Calculated properties

Task: estimate the DFT (r2SCAN) result for rhombohedral CsMg(N3)3 (space group R-3m).
Answer: crystallographic density Dx 2.38 g/cm3 and cohesive energy per atom 4.18 eV per atom

Task: estimate the DFT (r2SCAN) result for rhombohedral NaSiH3 (space group R3m).
Answer: crystallographic density Dx 1.01 g/cm3, ΔE vs. competing phases 66 meV/atom and cohesive energy per atom 2.60 eV per atom

Task: estimate the DFT (r2SCAN) result for RbLiPt (space group P63/mmc).
Answer: crystallographic density Dx 5.94 g/cm3, ΔE vs. competing phases 317 meV/atom and cohesive energy per atom 2.78 eV per atom

Task: estimate the r²SCAN+rVV10 result for monoclinic Y8C4I5 (space group P2/m).
Answer: crystallographic density Dx 5.34 g/cm3, ΔE vs. competing phases 65 meV/atom, cohesive energy per atom 5.26 eV per atom and DOS at the Fermi level 0.35 per eV per atom

Task: estimate the DFT (r2SCAN) result for tetragonal Gd-Ag-In compound Gd3Ag7In2 (space group I4/mmm).
Answer: crystallographic density Dx 9.52 g/cm3, ΔE vs. competing phases 21 meV/atom, cohesive energy per atom 3.38 eV per atom and DOS at the Fermi level 0.39 per eV per atom

Task: estimate the DFT (r2SCAN) result for tetragonal cesium manganese fluoride Cs3Mn4F12 (space group P4/mmm).
Answer: crystallographic density Dx 4.68 g/cm3, ΔE vs. competing phases 59 meV/atom, cohesive energy per atom 4.27 eV per atom and DOS at the Fermi level 0.10 per eV per atom

Q: What does r²SCAN+U give for NaCuNiF6 (space group P312)?
A: The crystallographic density Dx is 3.90 g/cm3 and the ΔE vs. competing phases is -5 meV/atom.

Task: estimate the DFT (r2SCAN) result for YTiB4 (space group P6/mmm).
Answer: crystallographic density Dx 4.90 g/cm3, ΔE vs. competing phases 28 meV/atom, cohesive energy per atom 6.44 eV per atom and DOS at the Fermi level 0.24 per eV per atom